Computed values

Q: What does HSE06 on r2SCAN geometries give for a Ga atom (bonded to 4 O at 1.81 to 1.85 Å) in amorphous InGaZnO4 of low density (5.24 g/cm³) (defect-free, quenched sample 6) (remark: such values missed their lab check; a learned potential made the glass)?
A: The ⁷¹Ga C_Q is 11.2 MHz.